Formula; Symmetry; System; Method; Theoretical direct gap E_g,dir [eV]
B4PAs2Sb (010); Cm; 3.4 Å film; HISS+SOC; 2.470